Q: What does hybrid DFT (HSE06) give for LiSiBO4 in I-4?
A: The heat of formation is -2.69 eV atom⁻¹.

Task: estimate the DD-RSH-CAM with spin-orbit coupling result for NbVO5 in Pnma.
Answer: calculated Eg^dir − Eg (DD-RSH-CAM) 0.03 eV

Q: What does Eliashberg theory (on r2SCAN's linear response, with PBEsol's spin-orbit correction) give for Ca10 O3 Sb4 in I4/mmm?
A: The linear specific heat coefficient γel (r2SCAN, incl. any SOC correction) is 19.83 mJ/(mol K²), the r2SCAN superconducting critical temperature from the anisotropic Eliashberg equations with any spin–orbit coupling (SOC) correction applied is 0.2 K, the r2SCAN electron-phonon coupling constant λ including any spin-orbit correction is 0.30, the isotropic Eliashberg Tc (r2SCAN, SOC-corrected where applicable) is 0.0 K, the λep⟨(ħω)²⟩ is 131.8 meV² and the logarithmic moment ω_log of the Eliashberg spectral function at the r2SCAN level, after any spin-orbit correction is 16.3 meV.

Q: What does hybrid DFT (HSE06) give for CaCd2O3 (calcium cadmium oxide) in Immm?
A: The calculated bandgap is 2.11 eV.

Q: What does DFT (r2SCAN) give for La5Pt2Al3 in Cmcm?
A: The r2SCAN electron-phonon resistivity at 300 K in the lowest-resistivity direction is 172.86 μΩ cm.

Q: What does r2SCAN's bands fitted to HSE06's (with spin-orbit coupling) give for BiInTe (bismuth indium telluride) in Pnma (temperature: 300, bands: hse06, carriers: holes, doping: 19)?
A: The band gap used in the calculation (HSE06 with spin-orbit coupling) is 0.37 eV.

Task: estimate the DFT (r2SCAN) result for YbSe2 (ytterbium selenide) in I4/mcm.
Answer: magnetic moment per atom 0.00 μB per atom

Task: estimate the r2SCAN+rVV10 result for a (0001) slab of FeCo3Al2 intermetallic in P-3m1.
Answer: WF 4.29 eV